DFT results

gaseous Zr(OMe)4(SMe2) (name: (dimethyl sulfide)tetramethoxozirconium) was studied in ωB97M-V//ωB97X-D3(BJ) (remark: not checked against measurements; more diffuse functions might bind the anion more; the ion is at best metastable), where its adiabatic electron affinity equals -0.67 eV and its vertical photodetachment energy of the anion equals 0.13 eV.